First-principles data

rhombohedral GaGeSi$_6$ (#146)
functional: r²SCAN
DOS within ~0.2 eV of E$_F$: 0.183 states/eV per atom

monoclinic Zn$_2$Ge$_2$P$_3$Bi (#5)
functional: r2SCAN+SOC
E$_{form}$: -0.11 eV/atom

Cs2Ba2AsSb (P4mm)
functional: PBEsol
remark: doubtful
mean electronic dielectric constant ε$_∞$: 7.020
polarization-averaged long-wavelength refractive index: 2.650

cubic IrBiS (#198)
functional: r²SCAN
ε(0): 25.8

tetragonal ScTiInAl (#139)
functional: PBEsol
total magnetic moment per atom: 0.28 Bohr magnetons per atom

orthorhombic CoAl$_3$ (#63)
functional: LDA
DOS within ~0.2 eV of E$_F$: 0.441 states/eV per atom

rhombohedral ordered Mg$_{0.4}$Cd$_{0.6}$S (#166), (10$\bar{1}$0) biaxial strain, ε = -2%
functional: TASK
calculated band gap: 2.27 eV

rhombohedral LaH$_2$Br (#166)
functional: r2SCAN+rVV10
E$_{form}$: -1.36 eV/atom

orthorhombic Al$_4$TiGeO$_{10}$ (#38), in the Al$_4$HfTiO$_{10}$ lattice
functional: HSE06
calculated band gap: 5.04 eV

rhombohedral BaSrAsI (#160), (11$\bar{2}$0) biaxial strain, ε = -0.8%
functional: PBEsol
strain energy per atom: 0.949 meV per atom
average in-plane stress (σ$_{xx}$ + σ$_{yy}$)/2 (tensile > 0): -0.445 GPa

cubic MgPtIn (#216)
functional: LDA
E$_{form}$: -0.61 eV/atom

Sc6InN7 (Immm)
functional: TASK
calculated direct gap E$_g$,dir: 1.345 eV

SrHOI (P63mc), -3% biaxial strain in the (0001) plane, other dimensions held
functional: MACE-MPA-0 (machine-learned potential)
strain energy per atom: 11.72 meV per atom
average in-plane stress (σ$_{xx}$ + σ$_{yy}$)/2 (tensile > 0): -2.849 GPa

cubic Al$_2$Zr$_2$O$_7$ (#227)
functional: HSE06
average volume per atom: 11.0 A^3/atom

tetragonal Al$_3$W$_2$V (#123)
functional: LDA
average volume per atom: 14.4 A^3/atom

monoclinic Hg$_2$Ge$_2$P$_3$Sb (#5)
functional: HSEsol
calculated band gap: 0.44 eV